- H2O2* → 2 OH* on O-precovered Ir(111) (9.7 O/nm²), surface cell area 1.03 nm²: optB88-vdW//rev-vdW-DF2 (remark: the same calculation in rev-vdW-DF2 missed its lab check on clean surfaces' barriers; the layer rearranges into a higher form than its reference, and a lower one may exist; a structure isn't fully relaxed; the search may have missed a lower arrangement of the layer) ETS − EIS, with the adsorbed reactant as initial state 0.17 eV, reverse barrier height, Eb,rev, from products at infinite separation on the surface 1.84 eV